Computed values

Formula, Space group, System, Theory, Remark, Result
SnGe2Si4, R3m, "neutral missing Si atom (site 5 of 8), 42-atom supercell, referenced to the pure elements", r2SCAN meta-GGA, doubtful: a label or description may not fit the structure that was computed, formation enthalpy 1.49 eV
Rb3FeO3, C2/m, "F on the O site (5-fold site), site fraction 1/12", HSE06 hybrid DFT, -, theoretical largest eigenvalue gap in the neighborhood of the Fermi level 2.460 eV; theoretical energy of the lowest unoccupied state relative to the highest occupied state 2.460 eV; net spin magnetisation per cell 1 μB; largest single-site spin moment (m_max) 3.860 μB
SrLaSi3, Cmcm, -, DFT (PBEsol), -, cell volume per atom 23.0 Å³/atom
Ba2Pt6GaAs, R-3m, "(11-20) surface plane, 13.4-Å-thick slab", r²SCAN+SOC, -, theoretical energy band gap 0.00 eV